Simulation summary

rhombohedral NbSeSH (space group R3m, no. 160), (1+1) SL
functional: HSE06+D3(BJ)
bulk modulus: 72 GPa